DFT results

Task: estimate the DFT-r2SCAN result for Zn segregated at the Σ9 (114)[1-10] symmetric tilt grain boundary in fcc Rh (one segregated atom for every 1.23 nm² of boundary) (remark: this method missed its lab check).
Answer: segregation energy at the most stable site, relative to a substitutional site in bulk Rh (negative = favorable segregation) -0.28 eV

Task: estimate the DFT-r2SCAN result for tin at the coincidence-lattice interface of rhodium (111) with the tantalum-terminated (0001) face of WC-type TaN (most compressed Rh site, solute density 1/1.00 nm⁻², coincidence cell 16:13, twist 13.9°, ε(TaN) = 1.5%, 1.5%) (remark: not checked against measurements; an idealized interface, with no sites tried inside the TaN).
Answer: segregation energy relative to a substitutional site in bulk Rh (negative = favorable segregation) 0.05 eV